Computed values

compound, space group, case, functional, remark, result
Nb2Mo3N5, "P-6m2, No. 187", "S-on-N substitution (site 3 of 3), 1 out of 20", r²SCAN, -, substitution energy 1.20 eV
NbRh4Al5, "P4/mmm, No. 123", "(110) facet, t_film = 6.3 Å", r²SCAN, -, mean distance to the nearest neighbour 2.551 Å; distance between the film's outermost nuclei 4.317 Å; shortest distance between two atoms 2.474 Å
Pt5PdS12, "C2/m, No. 12", -, HSE06+D3(BJ), -, calculated band gap 1.26 eV
Ti5Co6Cu, "Immm, No. 71", -, r²SCAN, -, energy of formation -0.25 eV per atom
Y2Au2Hg3, "C2/m, No. 12", -, HSE, -, density of states within about 0.4 eV of the Fermi level 0.460 states/eV per atom
Ti2SiN, "R-3m, No. 166", -, r2SCAN+rVV10, -, density of states within about 0.4 eV of the Fermi level 0.690 states/eV per atom
Co4Cu, R-3m, "(10-11) surface, 4.2 Å film", r²SCAN, -, density of states within about 0.2 eV of the Fermi level 0.687 states/eV per atom; spin polarisation near the Fermi level -59.17 %; largest spin moment on one atom 2.058 μB
ScSbSe3, "R3m, No. 160", -, r2SCAN+D3(BJ), -, calculated smallest direct gap 1.116 eV
BaCrSeO6, "C2, No. 5", "neutral Ba interstitial, 27-site supercell, all Δμ = 0 relative to the elemental phases", r²SCAN, -, defect formation energy -2.39 eV
AuAg, "P-6m2, No. 187", -, r²SCAN, -, density of states within about 0.4 eV of the Fermi level 0.270 states/eV per atom
SrBiAs, "Cmcm, No. 63", "(001) facet, t_film = 8.7 Å", MACE-MPA-0 (machine-learned potential), "doubtful: the cells may differ in a second way, such as a distortion that only some of them made, so their differences needn't come from the stated change", surface energy 0.30 J/m²
In3AsSSe2, "Pmn2_1, No. 31", "Sb-on-As substitution, 1 out of 4", HSE, -, substitution energy 0.53 eV
B5N3P2, "Imm2, No. 44", "neutral vacant B site (next to 3 N), 70-site supercell, all Δμ = 0 relative to the elemental phases", GGA-PBEsol, doubtful: the cell isn't fully relaxed, defect formation energy 2.27 eV
CaAu10Ag2, "P-1, No. 2", "Mg-on-Ag substitution, 1 out of 4", GAM, -, density of states within about 0.4 eV of the Fermi level 0.272 states/eV per atom
V6MoFe, Pm-3, "neutral Mo vacancy, 32-atom cell", SCAN+rVV10, -, density of states within about 0.4 eV of the Fermi level 1.073 states/eV per atom
RhAl3, P63/mmc, "(11-20) surface, 10.6 Å film", optB86b-vdW, -, work function 4.65 eV